DFT results

AlHfAu2 (Fm-3m), compare: mixture by BEEF-vdW against the same mixture → energy in BEEF-vdW above the mixture of its competing phases 14 meV per atom